First-principles data

When a boron substitutional on arsenic (B_As) in GaAs (chemical potentials referenced to the elemental phases) is calculated with HSE06 hybrid DFT (remark: not checked against measurements), the formation energy with the Fermi level at midgap is 2.49 eV, the most stable charge state with the Fermi level at midgap is -2 e, the energy of formation for net charge -1 with the electron chemical potential at the VBM is 3.43 eV and the energy of formation for net charge -2 with the electron chemical potential at the VBM is 3.85 eV.
When an isolated neutral Cr–Br atom pair (vs. Ecm, classical scattering on the repulsive part of V(r), lowest state found) is calculated with scalar-relativistic ωB97M-V (remark: not checked against measurements), the transport cross section at 100 eV is 3.93 Å², the transport cross section at 300 eV is 2.40 Å², the transport cross section at 1000 eV is 1.24 Å² and the transport cross section at 3000 eV is 0.613 Å².